Calculated properties

| formula | space group | system | theory | result |
|---|---|---|---|---|
| Ag₄TeS₇ | P1 | (001)-plane biaxial strain: +1.2% | r²SCAN | distance from Te to its farthest first-shell neighbor 2.398 Å; εzz (z normal to the (001) plane) -1.407 % |
| Au₂HgSiS₃Te | Cm | (001)-plane biaxial strain: +1.5% | r²SCAN | distance from Te to its farthest first-shell neighbor 3.005 Å; εzz (z normal to the (001) plane) -1.919 % |
| Mg2CdZnTe4 | Cm | +1.5% uniaxial strain along [010] | r²SCAN | distance from Te to its farthest first-shell neighbor 2.840 Å; mean ε_trans -0.483 % |
| Cd₃ZnSe₃Te | Cm | under uniaxial strain of +1.5% in the [100] direction | HSE | distance from Te to its farthest first-shell neighbor 2.815 Å; mean ε_trans -0.499 % |
| Cd₃Zn₂Se₂Te₃ | Imm2 | (010)-plane biaxial strain: +2% | HSE | distance from Te to its farthest first-shell neighbor 2.838 Å; εzz (z normal to the (010) plane) -1.570 % |
| PbGe₂Te₃ | Cm | (001)-plane biaxial strain: +1% | r²SCAN | distance from Te to its farthest first-shell neighbor 3.660 Å; εzz (z normal to the (001) plane) -0.760 % |
| InGaTe3 | Cmc21 | +1.5% uniaxial strain along [100] | r2SCAN+D3(BJ) | distance from Te to its farthest first-shell neighbor 3.042 Å; mean ε_trans -0.521 % |
| Cd₂Hg₂SeS₂Te | Pm | under uniaxial strain of +2% in the [010] direction | r²SCAN | distance from Te to its farthest first-shell neighbor 2.844 Å; mean ε_trans -0.743 % |
| HfTeSe | C2/m | -1.5% biaxial strain in the (100) plane | r2SCAN+D3(BJ) | distance from Te to its farthest first-shell neighbor 2.879 Å; εzz (z normal to the (100) plane) 0.697 % |
| SnTe | Pnma | (100)-plane biaxial strain: -1% | r2SCAN+rVV10 | distance from Te to its farthest first-shell neighbor 2.978 Å; εzz (z normal to the (100) plane) 0.330 % |
| Ga₂STe₂ | Imm2 | under an applied pressure of 6 GPa | r²SCAN | distance from Te to its farthest first-shell neighbor 2.607 Å; dilatation ΔV/V -14.20 % |
| alpha-As₂Te₃ | C2/m | (001)-plane biaxial strain: +2% | HSE06+D3 | distance from Te to its farthest first-shell neighbor 3.279 Å; εzz (z normal to the (001) plane) -1.470 % |
| CuAlSTe | Cc | (001)-plane biaxial strain: +3% | r²SCAN | distance from Te to its farthest first-shell neighbor 2.633 Å; εzz (z normal to the (001) plane) -3.539 % |
| MnTe | Cmc2₁ | (100)-plane biaxial strain: +1.2% | GGA-PBEsol | distance from Te to its farthest first-shell neighbor 2.674 Å; εzz (z normal to the (100) plane) -1.375 % |
| Hf₆TeSe₃ | Amm2 | (001)-plane biaxial strain: +0.5% | r2SCAN+D3(BJ) | distance from Te to its farthest first-shell neighbor 3.109 Å; εzz (z normal to the (001) plane) -0.453 % |
| CdZn2Te3 | Cc | -0.75% biaxial strain in the (001) plane | r²SCAN | distance from Te to its farthest first-shell neighbor 2.817 Å; εzz (z normal to the (001) plane) 0.498 % |